Computed values

B8AsP3Sb4 in I-4m2 by MACE-MPA-0 (machine-learned potential) -> v$_{L}$ (polycrystal) 6.237 km/s, polycrystalline transverse sound velocity 3.107 km/s, Debye temperature Θ$_{D}$ from the average sound velocity 418.9 K